DFT results

According to r2SCAN+rVV10, w-GaN:Sc with Sc at 50% of cation sites ((0001) film, equibiaxial strain 0%, one SQS realization (Ga₂₄Sc₂₄N₄₈), single polarization domain) (remark: not checked against measurements) has an elastic tensor component C11 of 266 GPa, an elastic tensor component C12 of 151 GPa, an elastic tensor component C13 of 131 GPa, an elastic tensor component C33 of 150 GPa and an elastic tensor component C44 of 83 GPa. At the r²SCAN level, cation-deficient wurtzite Al₀.₇₅Sc₀.₂₅N with 2.08% of cation sites vacant to compensate Hf on 6.25% of cation sites ((0001) film, equibiaxial strain +1%, one SQS realization (Al₃₂Sc₁₂Hf₃N₄₈), single polarization domain) (remark: not checked against measurements) shows an elastic tensor component C11 of 296 GPa, an elastic tensor component C12 of 142 GPa, an elastic tensor component C13 of 123 GPa, an elastic tensor component C33 of 202 GPa and an elastic tensor component C44 of 113 GPa. At the PBEsol level, the polar Pca2₁ phase of ZrO₂ with 12.5 cat.% Ce (fully relaxed, one Zr₂₈Ce₄O₆₄ special quasirandom structure (SQS), single-domain, x_1 along the long axis and x_3 along P, with P referenced to fluorite) (remark: not checked against measurements) shows an elastic tensor component C11 of 339 GPa, an elastic tensor component C22 of 366 GPa, an elastic tensor component C33 of 360 GPa, an elastic tensor component C23 of 133 GPa, an elastic tensor component C13 of 118 GPa and an elastic tensor component C12 of 142 GPa. At the LDA level, polar orthorhombic (Pca21) HfO2 with Y on 3.12% of the cation sites and Nb on 3.12% of the cation sites (stress-free, one quasi-random Hf30YNbO64 cell, single domain, axis 1 the long one and 3 along the polarization as counted from fluorite) (remark: not checked against measurements) shows an elastic tensor component C11 of 422 GPa, an elastic tensor component C22 of 413 GPa, an elastic tensor component C33 of 395 GPa, an elastic tensor component C23 of 139 GPa, an elastic tensor component C13 of 133 GPa and an elastic tensor component C12 of 170 GPa.